Simulation summary

Compound  System  Theory  Remark  log10(rate on TaN(100) / rate on SiO2) at 150 °C  log10(rate on TaN(100) / rate on SiO2) at 250 °C  log10(rate on TaN(100) / rate on SiO2) at 350 °C
bare cubic TaN(100), distorted versus amorphous SiO2 with 4.1 OH per nm²  initial uptake of HfI4 with no inhibitor, precursor partial pressure 10 Pa  transition-state theory on r2SCAN+rVV10 (no better than guessing on published processes)  this method missed its lab check on sticking probabilities; first steps on ideal surfaces, not a film's selectivity; one patch of a glass that a learned potential made; the reference surface relaxed to a lower form; the slab has a lower form; this approach missed its lab check on selectivity; uptake on TaN(100) may be too high  0.0  0.0  0.0